First-principles data

formula	symmetry	theory	remark	result
trigonal HfZrSnSe₆	P312	r2SCAN+D3(BJ)	-	lowest Γ-point phonon frequency excluding acoustic modes (imaginary reported as negative) 43.26 cm^-1
Bi2P2Te4I3Br	Cm	r2SCAN+rVV10	doubtful: it includes the strain energy of another functional's geometry	energy of mixing ΔE_mix (reference states: BiPTe₂I₂ and BiPTe₂Br₂, both in space group Pm) 2.853 meV/atom